Calculated properties

Ge (germanium), gold interstitial; DFT-HSE06 (remark: a lower state may be missing; this method missed its lab check); highest stable charge: 1 e
GaN (gallium(III) nitride), arsenic incorporated on the nitrogen sublattice, charge +1, 1 unpaired electron, no free-carrier scattering, 1e20 defects/cm³, averaged over directions; PBEsol (partly with r2SCAN force constants) + T-matrix and Boltzmann transport (remark: the same calculation in r2SCAN missed its lab check on dopants that give free carriers; the defect's scattering is probably a little low; leaves out scattering by the defect's spin or reorientation; rough, as its electronic state depends on the k-points; sensitive to a small gap between the defect's levels); lattice thermal conductivity at 200 K: 123 W/(m K); lattice thermal conductivity at 400 K: 72.3 W/(m K); lattice thermal conductivity at 600 K: 53.5 W/(m K)
gaseous SnH(NH2), name: amidohydridotin; ωB97X-D3(BJ); Hirshfeld charge on the Sn atom: 0.30 e; Hirshfeld charge on the lone H on the central Sn: -0.14 e; Hirshfeld charge on the amido ligand: -0.16 e
HfZrO4 (HZO) (Cmmm), aluminum incorporated on the hafnium sublattice, with the pure elements as reservoirs; DFT-HSE06 (remark: a hybrid suits this metal reservoir poorly; not checked against measurements); formation energy with Fermi level in mid gap: 3.31 eV; most stable charge with Fermi level in mid gap: -1 e; formation energy with Fermi level at valence band top (charge -1): 5.97 eV
a-SiO2 (4.1 OH/nm²), reaction O-H* + Ti(NMe2)4 → O-Ti(NMe2)3* + HNMe2 (Ti(NMe2)4 = tetrakis(dimethylamido)titanium) at a full inhibitor layer of bis(dimethylamino)dimethylsilane (bound by SiMe2(NMe2)2 + H* → SiC4H12N* + C2H7N; 2.1 per nm²), less one molecule per cell,, 1.45 nm² cell, gas at 10 Pa; transition-state theory on optB88-vdW//r2SCAN+rVV10 (remark: not checked against measurements; one patch of a glass that a learned potential made; the reference layer relaxed to a lower form; the slab has a lower form; with estimated vibrations); Arrhenius activation energy of the reaction from the adsorbed state (250 °C): 0.01 eV; log10 of the rate constant of the reaction from the adsorbed state in s⁻¹ (250 °C): 11.7; log10 of the reverse rate constant in s⁻¹ (250 °C): 7.7; log10 of the reaction probability per collision (250 °C): 0.0
formation of the C2HF⁺ fragment ion via e⁻ + CHF=CF → C2HF⁺ + F + 2e⁻ in the gas phase, parent molecule: 1,2-difluorovinyl radical; r2SCAN-D4//ωB97X-D3(BJ) (remark: not checked against measurements); thermochemical threshold energy at 0 K: 13.56 eV
surface reaction N(CH3)3_ads → CH3N(CH2)CH3_ads + H_ads on single-crystal Ru(0001); optB88-vdW//rev-vdW-DF2 (remark: not checked against measurements); reaction energy (each species adsorbed separately): -0.24 eV
an isolated pair of neutral C and Os atoms, lowest electronic state found, head-on collision, by centre-of-mass energy; scalar-relativistic MP2 (remark: not checked against measurements; lacks spin-orbit coupling, which matters here); distance of closest approach (at 1 eV): 1.268 Å; distance of closest approach (at 3 eV): 1.238 Å; distance of closest approach (at 10 eV): 1.158 Å; distance of closest approach (at 30 eV): 1.025 Å; distance of closest approach (at 100 eV): 0.834 Å